First-principles data

crystal & symmetry & system & functional & remark & highest optical phonon frequency at Γ [cm⁻¹] \\
\hline
CuAuCdGeS3Te & P1 & at 2 GPa & MACE-MPA-0 (machine-learned potential) & without LO-TO splitting & 319 \\
TiTaAgAl5 & P4/mmm & - & SevenNet-l3i5 (machine-learned potential) & without LO-TO splitting & 317 \\
AlLiO$_{2}$ & P3m1, #156 & - & PBEsol & without LO-TO splitting & 712 \\
PdRuO$_{2}$ & R$\bar{3}$m, #166 & - & HSE06 & without LO-TO splitting & 704 \\
MnBa$_{2}$H$_{7}$ & Cm, #8 & - & r²SCAN & without LO-TO splitting & 1916 \\
SnZr$_{2}$Mg & I4/mmm, #139 & - & MACE-MPA-0 (machine-learned potential) & without LO-TO splitting & 263 \\
CaBa$_{2}$H$_{6}$ & Fm$\bar{3}$m, #225 & - & r2SCAN+D3(BJ) & without LO-TO splitting & 1227 \\
GaAg$_{2}$LuS$_{4}$ & I$\bar{4}$, #82 & - & MACE-MPA-0 (machine-learned potential) & without LO-TO splitting & 324 \\
CrLiSe$_{2}$ & R3m, #160 & - & PBEsol & without LO-TO splitting & 403 \\
Fe$_{3}$Co$_{2}$ & C2/m, #12 & under biaxial strain of +1.2% in the (001) plane & PET-OMat-S (machine-learned potential) & without LO-TO splitting & 273 \\
NbAlO$_{4}$ & F$\bar{4}$3m, #216 & - & LDA & without LO-TO splitting & 1035 \\
Ni$_{2}$Si$_{3}$ & P6$_{3}$/mmc, #194 & lattice parameters set to Pt$_{2}$Si$_{3}$ values & HSE06 & without LO-TO splitting & 269 \\